Calculated properties

When SiH2Cl adsorbed on Si-terminated Mo3Si(110) precovered with 14.8 F per nm² (periodic surface cell of 1.35 square nanometres) is calculated with RPBE//rev-vdW-DF2 (remark: the same calculation in rev-vdW-DF2 missed its lab check on clean surfaces; the surface itself rearranges; the layer rearranges into a lower form than its reference; the layer has a lower arrangement that the search missed; may include a further rebuilding of the surface), the ΔE_form with SiH4, HCl and H2 gases as the energy reference is 0.52 eV and the ΔE_ads relative to the clean surface (positive = weaker adsorption) is 1.87 eV. We ran rev-vdW-DF2 on CH3CHOH on Rh(111) with 1.9 preadsorbed MeCp ligands per nm² (periodic surface cell of 1.57 square nanometres) (remark: this method missed its lab check on clean surfaces) and found that its ΔE_form with CH4, H2O and H2 gases as the energy reference is 1.43 eV. We ran HISS on an Al vacancy near the interface of Si3N4 on the polar faces of Al0.25Ga0.75N (3.2 Å into the Al0.25Ga0.75N from interface 1, the metal face, (0001), of Al0.25Ga0.75N against Si3N4, at a site bonded to 4 N, Fermi level at the VBM of Al0.25Ga0.75N, against fcc Al) (remark: one site in one model; a hybrid's energy for a metal is a doubtful reference; not checked against measurements) and found that its defect formation energy E_f for q = 0 is 9.60 eV. When near-interface oxygen vacancy in a-La2O3/a-SiO2 (2-coordinated site (all Si) in a-SiO2, 4.6 Å away from interface 2, EF at the top of the a-La2O3 valence band, μ set by molecular O2) is calculated with HISS (remark: one site in one model; not checked against measurements), the defect formation energy E_f for q = 0 is 5.52 eV, the defect formation energy E_f for q = -1 is 10.76 eV and the defect formation energy E_f for q = -2 is 15.85 eV. We ran r2SCAN meta-GGA on interstitial Zn near the interface of amorphous Al2O3 on amorphous InGaZn4O7 (5.5 Å into the amorphous Al2O3 from interface 1, bonded to 4 O at charge +2, Fermi level at the VBM of amorphous InGaZn4O7, against hcp Zn) (remark: one site in one model; includes a wider rearrangement of the stack; the defect moves or rebonds away from this site; not converged with the cell's size; not checked against measurements) and found that its defect formation energy E_f for q = +2 is -3.21 eV. We ran optB88-vdW//rev-vdW-DF2 on AlHCp adsorbed on Al-terminated Ni2Al3(10-11) (remark: the same calculation in rev-vdW-DF2 missed its lab check) and found that its formation energy relative to Al(s), CH4(g) and H2(g) is 4.44 eV. When H_i in the interface region of Al2O3 on In-terminated InP(001) (1.5 Å into the InP from interface 2, the lower cation-terminated (001) face of InP against Al2O3, bonded to 1 P at charge +1, bonded to 2 In at charge -1, Fermi level at the VBM of InP, against H2 molecules) is calculated with HSE06 hybrid DFT (remark: one site in one model; not checked against measurements), the defect formation energy E_f for q = +1 is -0.68 eV, the defect formation energy E_f for q = 0 is 1.09 eV and the defect formation energy E_f for q = -1 is 2.64 eV. We ran HSE06 hybrid DFT on near-interface Ti_Si in SiO2/4H-SiC (polar faces) (1.3 Å into the 4H-SiC from interface 2, the C face, (000-1), of 4H-SiC against SiO2, at a site bonded to 4 C, Fermi level at the VBM of 4H-SiC, against hcp Ti and Si) (remark: one site in one model; a hybrid's energy for a metal is a doubtful reference; not checked against measurements) and found that its defect formation energy E_f for q = +1 is 1.00 eV, its defect formation energy E_f for q = 0 is 1.16 eV and its defect formation energy E_f for q = -1 is 4.18 eV. We ran r2SCAN meta-GGA on a missing oxygen atom near the interface of o-HfO2(100) on a-SiO2 (3.0 Å into the amorphous SiO2 from interface 1, at a site bonded to 2 Si, Fermi level at the VBM of orthorhombic HfO2, against O2 molecules) (remark: one site in one model; not checked against measurements) and found that its defect formation energy E_f for q = +2 is 2.70 eV, its defect formation energy E_f for q = +1 is 4.50 eV and its defect formation energy E_f for q = 0 is 5.60 eV. We ran optB88-vdW//rev-vdW-DF2 on the COOH–TiSi2(131) adsorption system (Strukturbericht C54 substrate, Si/Ti termination, Miller indices in the a < b < c setting) (remark: the same calculation in rev-vdW-DF2 missed its lab check) and found that its ΔE_form with H2O, CH4 and H2 gases as the energy reference is 0.54 eV. We ran r²SCAN+rVV10//rev-vdW-DF2 on SiHBr adspecies on the Si termination of Mo5Si3(110) (remark: the same calculation in rev-vdW-DF2 missed its lab check) and found that its ΔE_form with SiH4, HBr and H2 gases as the energy reference is -1.87 eV. When interstitial O in amorphous In-Ga-Zn-O with an In:Ga:Zn atomic ratio of 4:1:1 (at a site where it sits at charge 0 as a peroxide ion, one O bonded to In at 2.15 and 2.37 Å, the other O to In at 2.15, 2.28 and 2.38 Å, EF at the CBM, referenced to ½O2) is calculated with HISS (remark: a learned potential made the glass; not checked against measurements, and a related check on crystals missed; one site in one model; includes a lasting rearrangement of the glass), the E^f (q = -2) is -1.72 eV. When dmap adsorbed on Al-terminated θ-CuAl2(001) precovered with 10.9 O per nm² (1.83 nm² cell, dmap: 1-dimethylamino-2-propoxide) is calculated with optB88-vdW//rev-vdW-DF2 (remark: the same calculation in rev-vdW-DF2 missed its lab check on clean surfaces; the surface itself rearranges; the layer has a lower arrangement that the search missed), the formation energy relative to CH4(g), H2O(g), NH3(g) and H2(g) is 1.12 eV. When extra O atom at an interstitial site near the amorphous HfO2/amorphous InGaZn4O7 interface (on the a-InGaZn4O7 side, 0.5 Å from interface 1, bonds: 2 O at charge +2, 2 Hf and 1 Zn at charge -2, Fermi level at the valence band maximum of a-InGaZn4O7, chemical potential from O2 molecules) is calculated with r2SCAN meta-GGA (remark: one site in one model; its depth differs with its charge; not checked against measurements), the defect formation energy E_f for q = +2 is 0.12 eV and the defect formation energy E_f for q = +1 is 0.64 eV. When interstitial H in the GeO2/Ge(001) interface region (5.0 Å into the amorphous GeO2 from interface 1, bonded to 1 O at charge +1, bonded to 1 O at charge -1, Fermi level at the VBM of Ge, against H2 molecules) is calculated with HISS (remark: one site in one model; includes a wider rearrangement of the stack; the H stays a proton, with its electrons on the stack's own atoms; not converged with the cell's size; not checked against measurements), the defect formation energy E_f for q = -1 is 1.04 eV. When CH3CCH2N(CH3)CH3 adspecies on the Al termination of NiAl(100) is calculated with rev-vdW-DF2 (remark: this method missed its lab check), the ΔE_form with CH4, NH3 and H2 gases as the energy reference is 2.82 eV. When interstitial O near the interface of SiO2 with Al0.25Ga0.75N of either polarity (0.4 Å into the amorphous SiO2 from interface 2, the N face, (000-1), of Al0.25Ga0.75N against SiO2, bonded to 1 N + 1 Si at charge +1, bonded to 1 Al + 1 Ga + 1 Si at charge -2, Fermi level at the VBM of Al0.25Ga0.75N, against O2 molecules) is calculated with HSE06 hybrid DFT (remark: one site in one model; not checked against measurements), the defect formation energy E_f for q = 0 is -0.04 eV and the defect formation energy E_f for q = -1 is 3.56 eV. We ran HISS on hafnium substituting for indium near the interface of amorphous HfO2 on amorphous In3GaZn2O8 (0.8 Å into the amorphous In3GaZn2O8 from interface 2, at a site bonded to 6 O, Fermi level at the VBM of amorphous In3GaZn2O8, against hcp Hf and tetragonal In) (remark: one site in one model; a hybrid's energy for a metal is a doubtful reference; not checked against measurements) and found that its defect formation energy E_f for q = +1 is -8.69 eV. When SiFN(CH3)2(ads) on HfSi(210) (Si-term., b < c < a) is calculated with r²SCAN+rVV10//rev-vdW-DF2 (remark: the same calculation in rev-vdW-DF2 missed its lab check), the formation energy, gas references CH4, NH3, SiH4, HF and H2 is -0.90 eV. We ran HISS on extra O atom at an interstitial site near the amorphous Al2O3/amorphous SiO2 interface (3.4 Å into the amorphous Al2O3 from interface 1, bonded to 1 O + 1 Si at charge +1, bonded to 2 Si at charge -2, Fermi level at the VBM of amorphous Al2O3, against O2 molecules) (remark: one site in one model; includes a wider rearrangement of the stack; the defect moves or rebonds away from this site; not converged with the cell's size; an unsure charge correction; not checked against measurements) and found that its defect formation energy E_f for q = -2 is 5.31 eV. When interstitial F in amorphous In-Ga-Zn-O with an In:Ga:Zn atomic ratio of 2:1:1 (site where the defect resides as a fluoride anion in charge state -1, F coordinated by In (2.14 Å), Zn (2.26 Å) and Ga (2.30 Å), Fermi level at the conduction band minimum, relative to ½F2) is calculated with HSE06 (relaxed in HSE06) (remark: a learned potential made the glass; not checked against measurements; one site in one model; includes a lasting rearrangement of the glass), the E^f (q = -1) is -3.07 eV. We ran r2SCAN meta-GGA on interstitial O in amorphous InGaZnO4 of low density (5.53 g/cm³) (at a site where it rests at charge 0 as a peroxide ion, with O bonded to Ga at 1.94 Å, In at 2.19 Å, and O bonded to Ga at 2.02 Å, In at 2.14 Å, Fermi level at the conduction band minimum, against ½O2) (remark: a learned potential made the glass; not checked against measurements, and a related check on crystals missed; a single hole may be bound too weakly; one site in one model) and found that its E^f (q = -1) is -0.10 eV. We ran r²SCAN+rVV10//rev-vdW-DF2 on atomic H adsorbed on Ni/Si-terminated NiSi(111) precovered with 2.6 H per nm² (1.16 nm² cell) (remark: the same calculation in rev-vdW-DF2 missed its lab check on clean surfaces) and found that its formation energy with H2(g) as the reference state is -0.32 eV and its ΔE_ads relative to the clean surface (positive = weaker adsorption) is 0.43 eV. When an interstitial H atom near the interface of SiO2 with GaN(1-100) (2.1 Å into the amorphous SiO2 from interface 1, bonded to 1 O at charge +1, bonded to 1 Ga at charge -1, Fermi level at the VBM of GaN, against H2 molecules) is calculated with r2SCAN meta-GGA (remark: one site in one model; not checked against measurements), the defect formation energy E_f for q = +1 is -1.74 eV.